Q: What does AM05 give for CdZn3Sn2O8 (R-3m) (remark: doubtful: it includes the strain energy of another functional's geometry)?
A: The formation energy is -1.35 eV/atom.

Q: What does r2SCAN give for TaZr2Mo5 intermetallic (I4/mmm, tetragonal)?
A: The volume is 17.3 Å³/atom.